Simulation summary

r²SCAN+U gives CsK2PuCl6 (space group R3) a nearest neighbours (Pu–Cl) of 2.75 Å, a nearest neighbours (K–Cl) of 3.06 Å and a nearest neighbours (Cs–Cl) of 3.37 Å.
r2SCAN predicts that Rh8YP2 (space group C2/m, #12) has a nearest neighbours (Rh–P) of 2.21 Å and a nearest neighbours (Y–P) of 3.01 Å.
r2SCAN predicts that SrCu2Ag (space group R3m) has an interband ε2 (3 eV) of 5.7 and an interband ε2 (5 eV) of 2.8.
r²SCAN+rVV10 predicts that ordered Sn0.5Ge0.5Se (space group P21/m, #11) has a colour CIELAB (L*) of 84, a colour CIELAB (a*) of -2, a colour CIELAB (b*) of 0.00 and a colour CIELAB (C*) of 2.
r2SCAN predicts that MgB2H6 (space group P1) has an energy above hull of 44 meV/atom, a cohesive energy of 3.33 eV/atom and a density of 0.67 g/cm³.
r²SCAN with spin–orbit coupling gives NaBC (space group P-6m2, #187) a r2SCAN gap with the coupling of 0.65 eV.
r2SCAN gives Co2Gd2Br (space group P-6m2, #187) a calculated band gap of 0.0 eV.
r2SCAN gives Lu2Cu2O5 (space group Pna21) a mean Bader basin volume (Lu) of 11.9 Å³, a mean Bader basin volume (Cu) of 11.0 Å³ and a mean Bader basin volume (O) of 13.3 Å³.